First-principles data

formula & space group & system & functional & remark & density of states within about 0.2 eV of the Fermi level [states/eV per atom] \\
\hline
Pt₃Cu₇ (010) surface & C2/m & 5.6 Å film & r²SCAN & - & 0.478 \\
Pd₄Ge (100) surface & Cmmm & 4.0 Å film & mBEEF & doubtful & 0.534 \\